Task: estimate the r2SCAN on HSE06 geometries result for a defect pair of a Ga dopant on an Al site and a Li dopant on an Al site (GaAl–LiAl) in wurtzite aluminum nitride (charge -1, spin 1/2, about Cs symmetry, nucleus: N with 4 Al at 1.89 to 1.91 Å, 2.88 Å from the atom with the most spin, mean of 2 alike) (remark: in a test radical the isotropic part was over 25% off the all-electron value).
Answer: ¹⁴N isotropic hyperfine coupling constant 4.60 MHz and axial part b of the ¹⁴N hyperfine interaction (A∥ = a_iso + 2b) 2.58 MHz